Calculated properties

* BiTeF in P3m1: r2SCAN with spin-orbit coupling r2SCAN overall share of conduction-band-edge spins along a single axis 50 %, valley splitting energy at the top of the valence band with the r2SCAN meta-GGA 0.000 meV